| Compound | Method | Remark | Result |
|---|---|---|---|
| Pt (111)/IrGe (011) | r2SCAN+rVV10 | - | ideal work of separation 3.17 J m⁻²; shortest distance across the interface 2.33 Å; contact potential V$_c$ 1.06 eV |
| ZrTe (10$\bar{1}$1)/Ta$_3$N$_5$ (001) | r2SCAN+rVV10 | this method failed a lab check: work of separation | ideal work of separation 3.39 J m⁻² |
| TaB$_2$ (10$\bar{1}$1)/tetragonal HfO$_2$ (100) | r2SCAN+rVV10 | this method failed a lab check: work of separation | ideal work of separation 1.68 J m⁻² |
| NbSe$_2$ (0001)/hexagonal BN (0001) | r2SCAN+rVV10 | this method failed a lab check: work of separation | ideal work of separation 0.344 J m⁻² |
| Fm-3m RbCl(100) on I4/mmm Ba4As2O(001) | r2SCAN+rVV10 | - | ideal work of separation 0.295 J m⁻²; shortest distance across the interface 3.21 Å; interface dipole Δ -0.489 eV |
| cubic ZnS (110)/BaSiN$_2$ (010) | r2SCAN+rVV10 | - | ideal work of separation 0.316 J m⁻²; shortest distance across the interface 3.36 Å; interface dipole Δ 1.51 eV |
| Fm-3m Al(111) on P63/mmc MnBi(10-10), fit 2 | r2SCAN+rVV10 | - | ideal work of separation 0.866 J m⁻²; shortest distance across the interface 2.67 Å; contact potential V$_c$ -0.206 eV |
| AlTi$_4$N$_3$ (0001)/Sb$_2$Se$_3$ (101) | r2SCAN+rVV10 | this method failed a lab check: work of separation | ideal work of separation 2.98 J m⁻² |
| hexagonal MoTe$_2$ (0001)/BeS (111)B | r2SCAN+rVV10 | - | ideal work of separation 0.325 J m⁻²; shortest distance across the interface 3.05 Å; interface dipole Δ -1.09 eV |
| TaN (10$\bar{1}$0) (P$\bar{6}$2m)/TaO$_2$ (100) | r2SCAN+rVV10 | - | ideal work of separation 5.21 J m⁻²; shortest distance across the interface 2.12 Å; contact potential V$_c$ 0.431 eV |
| P63/mmc Re(10-11) on Pbcn MgNb2O6(100) | r2SCAN+rVV10 | this method failed a lab check: work of separation | ideal work of separation 1.96 J m⁻² |
| C2/c NdNbO4(010) on P42/mnm TiO2(100) | r2SCAN+rVV10 | - | ideal work of separation 0.647 J m⁻²; shortest distance across the interface 1.96 Å; interface dipole Δ -0.684 eV |
| ScS (100)/TiN (100) | r2SCAN+rVV10 | - | ideal work of separation 1.03 J m⁻²; shortest distance across the interface 2.22 Å; contact potential V$_c$ -0.125 eV |
| AgMg (110) bonded to Ta-ended Ta$_2$N (0001) | r2SCAN+rVV10 | - | ideal work of separation 3.07 J m⁻²; W$_{adh}$ (upper limit 2 × metal surface energy) 2.18 J m⁻²; θ$_c$ 0 deg; separation between the metal and substrate slabs 2.43 Å |
| P-4m2 InGaP2(100) [zincblende (110)] on I-42d CuInSe2(110) | r2SCAN+rVV10 | - | ideal work of separation 1.43 J m⁻²; shortest distance across the interface 2.23 Å; interface dipole Δ 0.0901 eV |
| Fm-3m YN(100) on Fm-3m LiI(100) | r2SCAN+rVV10 | - | ideal work of separation 0.407 J m⁻²; shortest distance across the interface 1.98 Å; interface dipole Δ -0.195 eV |